DFT results

crystal	case	functional	remark	result
clean Si(100)-p(2×2) with buckled dimers	etch step NF3(g) → F (on 1 Si) + NF2 (on 1 Si) (NF3 breaking its N-F bond), cell area 1.18 nm²	RPBE//r2SCAN+rVV10	not checked against measurements	E_ads of the reactant prior to reaction (more negative = stronger binding) 0.27 eV; ΔE_rxn (separated reactants → product) -3.92 eV
low-cristobalite SiO2(101) with 4.9 single silanol groups per square nanometre	reaction O-H* + Mo(NMe2)4 → O-Mo(NMe2)3* + HNMe2 (first ligand exchange), surface supercell of 1.63 nm²	RPBE//r2SCAN+rVV10	not checked against measurements	adsorption energy before reaction, E(adsorbed) − E(separated) 0.16 eV; energy of reaction from isolated reactants to isolated products, at the best site identified -0.24 eV